Calculated properties

Al₃PAs₂ (space group No. 44) by PET-OMAD-S (machine-learned potential) -> energy of formation -0.47 eV/atom